{"formula": "decomposition of surface-bound RhCl(PF3)2 to surface-bound Rh(PF3)2 and Cl on Rh(211) with 11.2 coadsorbed B atoms per nm²", "case": "cell cross-section 1.78 nm^2", "xc": "r2SCAN+rVV10//rev-vdW-DF2", "remark": "the same calculation in rev-vdW-DF2 missed its lab check on clean surfaces' barriers; the surface itself rearranges; a bond is so stretched that an adsorbate may be little more than its pieces; it may split as it lands; only an estimate, as no saddle converged; the slab's lower magnetic state isn't used", "activation energy (E_a) relative to the adsorbed reactant state [eV]": 0.23}
{"formula": "reaction Ru(cymene)(tmm)* → Ru(cyclo[C(C(CH3)2)CHCHC(CH3)CHCH])(tmm)* + H* on Ru(0001) precovered with 7.5 O per nm²", "case": "1.59 nm² cell, cymene: p-cymene, tmm: trimethylenemethane", "xc": "rev-vdW-DF2", "remark": "this method missed its lab check on clean surfaces' barriers; the barrier may be too high, as the path starts above the reactants' lowest state", "activation energy (E_a) relative to the adsorbed reactant state [eV]": 1.25, "transition-state destabilization relative to the clean surface, both energies referenced to the gas (positive = less stable) [eV]": 1.27}